Computed values

According to r2SCAN, Se substituting for Si at the Lomer dislocation in Si (Fd-3m) (Burgers vector 1/2⟨110⟩, line along ⟨110⟩, glide plane (001), core structure: 5/7 ring, one defect per 15.4 Å of line) (remark: the crystal between the cell's cores is strongly sheared) has a nearest-neighbor distance of Se at the dislocation core, charge state +1 of 2.37 angstrom, a Löwdin atomic charge of Se at the dislocation core (defect charge state +1) of 0.02 e, a Hirshfeld magnetic moment of Se at the dislocation core in charge state +1 of 0.05 μ_B, a separation between the most favourable binding site and the centre of the dislocation core in charge state +1 of 5.0 angstrom and an excess Voronoi cell volume in the defect-free core at its preferred segregation site (charge state +1) of 1.9 %. According to rev-vdW-DF2, an ordered monolayer of the amine C6H7N (R-NH2 → RNH2*, R = phenyl) on bare Mo(110) substrate (surface density 4.09 molecules per nm², 2 in each cell) (remark: this kind of calculation missed its lab check; such changes were mostly too negative) has a coating-induced work function change of -2.13 eV. According to HISS, the C self-interstitial paired with a Sc atom occupying a Si lattice site in 4H-CSi (Si site with quasi-cubic stacking, spin magnetic moments of 1 μB in the 0 charge state and 0 μB in the -1 charge state, with the -1 state in a metastable atomic configuration) (remark: such barriers missed their lab check, and real ones can be far lower) has a classical electron-capture energy barrier from the crossing of the configuration-coordinate curves, initial charge 0 of 0.21 eV, a Marcus activation energy for electron capture by the defect in charge state 0 of 0.19 eV and a Marcus activation energy for hole capture by the defect in charge state -1 of 1.17 eV. According to HSE06-D3(BJ)//r²SCAN+rVV10 with a ωB97M-V cluster correction, the etch step (*Ge)2(*GeH)Si(OH) + H2O(g) → (*Ge)(*GeH)Si(OH)2 + *GeH (H2O breaking the Si-Ge back bond) on Si0.5Ge0.5(100) with coadsorbed OH (on every dimer Si) and H (on every dimer Ge) in an alternating-side pattern along the row (at the Si atom initially bonded to one O (1.66 Å) and three Ge (2.38, 2.39, 2.46 Å), 2.39 Å bond cleaved, 1.22 nm² surface cell) (remark: r2SCAN+rVV10 missed its lab check on barriers; one random arrangement of the alloy) has an activation energy from the adsorbed state of 1.54 eV, an energy of the transition state with respect to the infinitely separated reactants of 0.93 eV and a reverse activation barrier of 1.39 eV. At the RPBE level, a single Hf atom adsorbed on Cu(110) (remark: the same calculation in r2SCAN+rVV10 missed its lab check on metal adatoms; the adatom is metastable, as it's lower once it enters or rearranges the surface; the adatom is partly embedded, or the surface buckles under it) shows an energy change on adsorbing an isolated atom on the surface (negative if bound) of -4.665 eV. At the rev-vdW-DF2 level, CH2CCH adsorbed on the Rh(100) surface (remark: this method missed its lab check) shows an E_f (vs. CH4(g), H2(g)) of 2.08 eV. At the optB88-vdW//rev-vdW-DF2 level, the decomposition of *HCOOH to *HCO and *OH on C2H5-modified Ru(10-15) (C2H5 coverage 5.9 nm⁻²) (1.35 nm² of surface per periodic cell) (remark: the same calculation in rev-vdW-DF2 missed its lab check on clean surfaces' barriers; the layer rearranges into a higher form than its reference, and a lower one may exist; the layer has a lower arrangement that the search missed; the barrier may be too high, as the path starts above the reactants' lowest state; the search may have missed a lower arrangement of the layer) shows an E_a from the adsorbed reactant of 0.55 eV. At the HSE06 ΔSCF on r²SCAN geometries level, an O atom (of a hydroxyl; neighbours Ga at 1.94 Å (which has 3 O), Zn at 2.10 Å (4 O), Zn at 2.12 Å (4 O); H at 0.971 Å; 0.97 Å from the defect) at interstitial H (charge -1; as a hydroxyl; nearest metals Ga at 2.4 Å, Zn at 2.5 Å, Ga at 2.7 Å, Zn at 2.8 Å and Ga at 2.9 Å) in Ga-Zn-O in the amorphous phase (Ga:Zn at. ratio 2:1) (remark: a learned potential made the glass; metals trap two of the electrons; includes a lasting rearrangement of the glass; without the cell's charged background, about 0.2 eV higher per unit of positive charge) shows an O 1s BE shift vs. mean O BE of the defect-free film of 1.28 eV. At the r²SCAN-D4/SMD//B3LYP-D4 level, the corner-site Si(OH)-Si bond of a Si10 cluster model of H-terminated Si(111), oxidized in water by a H2O2 + HCl mixture (3 additional explicit solvent waters, etchant standard state 1 mol/L, etchant pieces together from the start, non-lowest alternative, single-step oxidation) (remark: this method missed its lab check) shows a ΔG‡(25 °C, largest rise from reactants or any earlier minimum) of 74.2 kJ mol⁻¹. According to r²SCAN on HSE06 geometries, In on C's site in C (Fd-3m) (charge +1, spin 1, about C3v symmetry, nucleus: C with 4 C at 1.50 to 1.57 Å, 1.5 Å from the atom with the most spin, mean of 6 alike) has a ∫(ρ↑ − ρ↓) dV over the atom's Voronoi cell of 0.016 electrons. At the r2SCAN level, an In atom (bonded to 5 O; 3.78 Å from the defect) at interstitial H (charge -1; as H on metal; nearest metals Ga at 1.6 Å, In at 2.1 Å, In at 2.9 Å, Zn at 3.4 Å and Ga at 3.7 Å) in In-Ga-Zn oxide (amorphous, 2:1:3 metal atomic ratio) (remark: such values missed their lab check, which had only other elements; a learned potential made the glass; usually not the lowest form at this charge; includes a lasting rearrangement of the glass) shows a C_Q (e²qQ/h) of ¹¹⁵In of 82 MHz and an electric-field-gradient (EFG) asymmetry η of 0.78. According to optB86b-vdW on r²SCAN geometries, K diffusing by the vacancy mechanism in Ir (Fm-3m) (Ir-site substitutional–vacancy pair, vacancy also on the Ir site) (remark: not checked against measurements) has a 3D migration barrier of 2.46 eV, a peak energy of the highest impurity–vacancy exchange step, measured from the most strongly bound impurity–vacancy pair of 0.17 eV and a solute–vacancy binding enthalpy at 0 K (positive when the pair is bound) of 0.68 eV.